Calculations on a neutral vacant oxygen site (4-fold site) in Sc6ReO12 (space group R-3) (38-atom cell) with HSE06 yield a theoretical largest gap near E_F of 1.651 eV, a theoretical gap between the highest occupied and lowest unoccupied levels of 1.651 eV, a net spin magnetization integrated over the cell of 4 μB and a maximum local spin moment of 1.097 μB.